{"formula": "isolated neutral Ga–Ag atom pair", "case": "lowest electronic state obtained, classical binary collision, repulsive part of the potential only, silver on gallium at rest, incident energy in the lab frame", "xc": "scalar-relativistic r2SCAN", "remark": "not checked against measurements", "nuclear stopping cross section (at 255 eV) [eV Å²]": 533, "nuclear stopping cross section (at 764 eV) [eV Å²]": 1030, "nuclear stopping cross section (at 2547 eV) [eV Å²]": 1850, "nuclear stopping cross section (at 7641 eV) [eV Å²]": 2960}
{"formula": "isolated neutral O–Tl atom pair", "case": "lowest electronic state obtained, classical binary collision, repulsive part of the potential only, thallium on oxygen at rest, incident energy in the lab frame", "xc": "scalar-relativistic r2SCAN", "remark": "not checked against measurements", "nuclear stopping cross section (at 1377 eV) [eV Å²]": 601, "nuclear stopping cross section (at 4132 eV) [eV Å²]": 1100, "nuclear stopping cross section (at 13775 eV) [eV Å²]": 1880, "nuclear stopping cross section (at 41324 eV) [eV Å²]": 2710}
{"formula": "an isolated pair of neutral Al and Sb atoms", "case": "lowest electronic state found, classical scattering by the repulsive part of the potential, Sb striking Al at rest, by laboratory energy", "xc": "scalar-relativistic r2SCAN", "remark": "not checked against measurements; the basis may hold a barely bound electron too tightly", "nuclear stopping cross section (at 16538 eV) [eV Å²]": 2780}
{"formula": "isolated neutral Al–Re atom pair", "case": "lowest electronic state obtained, classical binary collision, repulsive part of the potential only, aluminum on rhenium at rest, incident energy in the lab frame", "xc": "scalar-relativistic r2SCAN", "remark": "not checked against measurements", "nuclear stopping cross section (at 114 eV) [eV Å²]": 98.4, "nuclear stopping cross section (at 343 eV) [eV Å²]": 179, "nuclear stopping cross section (at 1145 eV) [eV Å²]": 308, "nuclear stopping cross section (at 3435 eV) [eV Å²]": 467}
{"formula": "isolated neutral Ga–Cs atom pair", "case": "lowest electronic state obtained, classical binary collision, repulsive part of the potential only, cesium on gallium at rest, incident energy in the lab frame", "xc": "scalar-relativistic r2SCAN", "remark": "not checked against measurements", "nuclear stopping cross section (at 291 eV) [eV Å²]": 646, "nuclear stopping cross section (at 872 eV) [eV Å²]": 1190, "nuclear stopping cross section (at 2906 eV) [eV Å²]": 2190, "nuclear stopping cross section (at 8719 eV) [eV Å²]": 3450}
{"formula": "isolated neutral O–Ne atom pair", "case": "lowest electronic state obtained, classical binary collision, repulsive part of the potential only, neon on oxygen at rest, incident energy in the lab frame", "xc": "scalar-relativistic r2SCAN", "remark": "not checked against measurements", "nuclear stopping cross section (at 226 eV) [eV Å²]": 166, "nuclear stopping cross section (at 678 eV) [eV Å²]": 273, "nuclear stopping cross section (at 2261 eV) [eV Å²]": 395, "nuclear stopping cross section (at 6784 eV) [eV Å²]": 426}
{"formula": "an isolated pair of neutral Sr and I atoms", "case": "lowest electronic state found, classical scattering by the repulsive part of the potential, I striking Sr at rest, by laboratory energy", "xc": "scalar-relativistic r2SCAN", "remark": "not checked against measurements", "nuclear stopping cross section (at 245 eV) [eV Å²]": 704, "nuclear stopping cross section (at 735 eV) [eV Å²]": 1260, "nuclear stopping cross section (at 2448 eV) [eV Å²]": 2240, "nuclear stopping cross section (at 7345 eV) [eV Å²]": 3540}
{"formula": "isolated neutral N–Ni atom pair", "case": "lowest electronic state obtained, classical binary collision, repulsive part of the potential only, nickel on nitrogen at rest, incident energy in the lab frame", "xc": "scalar-relativistic r2SCAN", "remark": "not checked against measurements", "nuclear stopping cross section (at 519 eV) [eV Å²]": 304, "nuclear stopping cross section (at 1557 eV) [eV Å²]": 537, "nuclear stopping cross section (at 5190 eV) [eV Å²]": 899, "nuclear stopping cross section (at 15571 eV) [eV Å²]": 1150}
{"formula": "isolated neutral S–Ru atom pair", "case": "lowest electronic state obtained, classical binary collision, repulsive part of the potential only, ruthenium on sulfur at rest, incident energy in the lab frame", "xc": "scalar-relativistic r2SCAN", "remark": "not checked against measurements", "nuclear stopping cross section (at 415 eV) [eV Å²]": 553, "nuclear stopping cross section (at 1246 eV) [eV Å²]": 1060, "nuclear stopping cross section (at 4153 eV) [eV Å²]": 1820, "nuclear stopping cross section (at 12458 eV) [eV Å²]": 2650}
{"formula": "isolated neutral Li–Nb atom pair", "case": "lowest electronic state obtained, classical binary collision, repulsive part of the potential only, lithium on niobium at rest, incident energy in the lab frame", "xc": "scalar-relativistic r2SCAN", "remark": "not checked against measurements", "nuclear stopping cross section (at 107 eV) [eV Å²]": 27.8, "nuclear stopping cross section (at 322 eV) [eV Å²]": 42.8, "nuclear stopping cross section (at 1075 eV) [eV Å²]": 60.9, "nuclear stopping cross section (at 3224 eV) [eV Å²]": 68.1}
{"formula": "isolated neutral N–Sc atom pair", "case": "lowest electronic state obtained, classical binary collision, repulsive part of the potential only, scandium on nitrogen at rest, incident energy in the lab frame", "xc": "scalar-relativistic r2SCAN", "remark": "not checked against measurements; the basis may hold a barely bound electron too tightly", "nuclear stopping cross section (at 1263 eV) [eV Å²]": 532, "nuclear stopping cross section (at 4210 eV) [eV Å²]": 793, "nuclear stopping cross section (at 12629 eV) [eV Å²]": 945}
{"formula": "isolated neutral Ta–Tl atom pair", "case": "lowest electronic state obtained, classical binary collision, repulsive part of the potential only, thallium on tantalum at rest, incident energy in the lab frame", "xc": "scalar-relativistic r2SCAN", "remark": "not checked against measurements", "nuclear stopping cross section (at 213 eV) [eV Å²]": 620, "nuclear stopping cross section (at 639 eV) [eV Å²]": 1210, "nuclear stopping cross section (at 2129 eV) [eV Å²]": 2390, "nuclear stopping cross section (at 6388 eV) [eV Å²]": 4200}
{"formula": "isolated neutral O–Hg atom pair", "case": "lowest electronic state obtained, classical binary collision, repulsive part of the potential only, mercury on oxygen at rest, incident energy in the lab frame", "xc": "scalar-relativistic r2SCAN", "remark": "not checked against measurements", "nuclear stopping cross section (at 1354 eV) [eV Å²]": 578, "nuclear stopping cross section (at 4061 eV) [eV Å²]": 1060, "nuclear stopping cross section (at 13538 eV) [eV Å²]": 1840, "nuclear stopping cross section (at 40613 eV) [eV Å²]": 2670}
{"formula": "an isolated pair of neutral Sc and Ba atoms", "case": "lowest electronic state found, classical scattering by the repulsive part of the potential, Sc striking Ba at rest, by laboratory energy", "xc": "scalar-relativistic r2SCAN", "remark": "not checked against measurements", "nuclear stopping cross section (at 133 eV) [eV Å²]": 241, "nuclear stopping cross section (at 398 eV) [eV Å²]": 434, "nuclear stopping cross section (at 1327 eV) [eV Å²]": 731, "nuclear stopping cross section (at 3982 eV) [eV Å²]": 1120}
{"formula": "an isolated pair of neutral Au and Hg atoms", "case": "lowest electronic state found, classical scattering by the repulsive part of the potential, Hg striking Au at rest, by laboratory energy", "xc": "scalar-relativistic r2SCAN", "remark": "not checked against measurements", "nuclear stopping cross section (at 202 eV) [eV Å²]": 618, "nuclear stopping cross section (at 606 eV) [eV Å²]": 1230, "nuclear stopping cross section (at 2018 eV) [eV Å²]": 2400, "nuclear stopping cross section (at 6055 eV) [eV Å²]": 4180}
{"formula": "isolated neutral O–Y atom pair", "case": "lowest electronic state obtained, classical binary collision, repulsive part of the potential only, yttrium on oxygen at rest, incident energy in the lab frame", "xc": "scalar-relativistic r2SCAN", "remark": "not checked against measurements", "nuclear stopping cross section (at 656 eV) [eV Å²]": 437, "nuclear stopping cross section (at 1967 eV) [eV Å²]": 812, "nuclear stopping cross section (at 6557 eV) [eV Å²]": 1320, "nuclear stopping cross section (at 19671 eV) [eV Å²]": 1760}